DFT results

When (Ca, Hf)-codoped w-AlN with Ca on 8.33% and Hf on 8.33% of cation sites (single-domain (0001) epitaxial film, -1% biaxial strain, alloy modeled by one Al₄₀Ca₄Hf₄N₄₈ SQS) is calculated with DFT (LDA) (remark: not checked against measurements), the piezoelectric constant e33 is 1.65 C/m², the piezoelectric constant e31 is -0.74 C/m², the piezoelectric constant e15 is -0.46 C/m² and the piezoelectric constant e31,f of a clamped film is -1.43 C/m².
When polar Pca2₁ ZrO₂ containing Pb on 6.25% of cation sites together with compensating O-site vacancies on 3.12% of O sites (unstressed, one Zr₃₀Pb₂O₆₂ special quasi-random structure, single-domain, long axis labelled 1, positive 3 along the polarization relative to the fluorite parent phase) is calculated with hybrid DFT (HSE06) (remark: not checked against measurements), the piezoelectric constant e33 is -1.18 C/m², the piezoelectric constant e31 is -1.96 C/m², the piezoelectric constant e32 is -1.93 C/m², the piezoelectric constant e15 is -0.33 C/m² and the piezoelectric constant e24 is 0.58 C/m².
We ran hybrid DFT (HSE06) on polar orthorhombic (Pca21) HfO2 with V on 6.25% of the cation sites and N on 3.12% of the anion sites (stress-free, one quasi-random Hf30V2O62N2 cell, single domain, axis 1 the long one and 3 along the polarization as counted from fluorite) (remark: not checked against measurements) and found that its piezoelectric constant e33 is -1.43 C/m², its piezoelectric constant e31 is -2.79 C/m², its piezoelectric constant e32 is -1.66 C/m², its piezoelectric constant e15 is -0.56 C/m² and its piezoelectric constant e24 is 0.51 C/m².
We ran DFT (r2SCAN) on B-doped wurtzite Al₀.₆₇Sc₀.₃₃N with B on 16.7% of cation sites (single-domain (0001) epitaxial film, -2% biaxial strain, alloy modeled by one Al₂₄Sc₁₆B₈N₄₈ SQS) (remark: not checked against measurements) and found that its piezoelectric constant e33 is 1.62 C/m², its piezoelectric constant e31 is -0.69 C/m², its piezoelectric constant e15 is -0.33 C/m² and its piezoelectric constant e31,f of a clamped film is -1.51 C/m².
We ran DFT (r2SCAN) on In-doped wurtzite GaN with In on 16.7% of cation sites (single-domain (0001) epitaxial film, +3% biaxial strain, alloy modeled by one Ga₄₀In₈N₄₈ SQS) (remark: not checked against measurements) and found that its piezoelectric constant e33 is 1.23 C/m², its piezoelectric constant e31 is -0.16 C/m², its piezoelectric constant e15 is -0.14 C/m² and its piezoelectric constant e31,f of a clamped film is -0.51 C/m².
We ran r²SCAN+rVV10 on polar Pca2₁ HfO₂ containing Lu on 12.5% of cation sites together with compensating O-site vacancies on 3.12% of O sites (unstressed, one Hf₂₈Lu₄O₆₂ special quasi-random structure, single-domain, long axis labelled 1, positive 3 along the polarization relative to the fluorite parent phase) (remark: not checked against measurements) and found that its piezoelectric constant e33 is -0.64 C/m², its piezoelectric constant e31 is -0.01 C/m², its piezoelectric constant e32 is -1.04 C/m², its piezoelectric constant e15 is 0.24 C/m² and its piezoelectric constant e24 is 0.67 C/m².
When polar Pca2₁ HfO₂ containing La on 6.25% of cation sites together with compensating O-site vacancies on 1.56% of O sites (coherently strained (111) film, +2% biaxial, disorder represented by one Hf₃₀La₂O₆₃ quasirandom cell, single ferroelectric domain, 1-axis long, 3-axis parallel to the fluorite-referenced polarization) is calculated with r²SCAN+rVV10 (remark: not checked against measurements), the piezoelectric constant e33 is -1.56 C/m², the piezoelectric constant e31 is -2.95 C/m², the piezoelectric constant e32 is -2.03 C/m², the piezoelectric constant e15 is -0.50 C/m² and the piezoelectric constant e24 is 0.58 C/m².
When Hf₀.₅Zr₀.₅O₂:Ce (Pca2₁, Ce on 12.5% of cation sites) (coherently strained (001) film, +2% biaxial, disorder represented by one Hf₁₄Zr₁₄Ce₄O₆₄ quasirandom cell, single ferroelectric domain, 1-axis long, 3-axis parallel to the fluorite-referenced polarization) is calculated with DFT (r2SCAN) (remark: not checked against measurements), the piezoelectric constant e33 is -2.32 C/m², the piezoelectric constant e31 is -3.63 C/m², the piezoelectric constant e32 is -2.12 C/m², the piezoelectric constant e15 is -0.62 C/m² and the piezoelectric constant e24 is 0.40 C/m².
We ran DFT (r2SCAN) on Gd-doped wurtzite AlN with Gd on 41.7% of cation sites (zero pressure, one Al₂₈Gd₂₀N₄₈ SQS, single-domain state) (remark: not checked against measurements) and found that its piezoelectric constant e33 is 1.84 C/m², its piezoelectric constant e31 is -0.67 C/m², its piezoelectric constant e15 is -0.42 C/m² and its piezoelectric constant e31,f of a clamped film is -1.68 C/m².
When B-doped wurtzite GaN with B on 8.33% of cation sites (single-domain (0001) epitaxial film, -2% biaxial strain, alloy modeled by one Ga₄₄B₄N₄₈ SQS) is calculated with DFT (r2SCAN) (remark: not checked against measurements), the piezoelectric constant e33 is 0.14 C/m², the piezoelectric constant e31 is -0.57 C/m², the piezoelectric constant e15 is -0.36 C/m² and the piezoelectric constant e31,f of a clamped film is -0.60 C/m².
When B-doped wurtzite AlN with B on 16.7% of cation sites (single-domain (0001) epitaxial film, 0% biaxial strain, alloy modeled by one Al₄₀B₈N₄₈ SQS) is calculated with DFT (r2SCAN) (remark: not checked against measurements), the piezoelectric constant e33 is 1.11 C/m², the piezoelectric constant e31 is -0.43 C/m², the piezoelectric constant e15 is -0.11 C/m² and the piezoelectric constant e31,f of a clamped film is -0.75 C/m².
When yttrium- and titanium-doped Pca2_1 Hf₀.₅Zr₀.₅O₂ with the two dopants on 6.25% and 3.12% of the cation sites respectively and 1.56% of the O sites vacant for charge compensation (unstressed, one Zr₁₅Hf₁₄Y₂TiO₆₃ special quasi-random structure, single-domain, long axis labelled 1, positive 3 along the polarization relative to the fluorite parent phase) is calculated with DFT (r2SCAN) (remark: not checked against measurements), the piezoelectric constant e33 is -1.25 C/m², the piezoelectric constant e31 is -2.02 C/m², the piezoelectric constant e32 is -1.63 C/m², the piezoelectric constant e15 is -0.24 C/m² and the piezoelectric constant e24 is 0.71 C/m².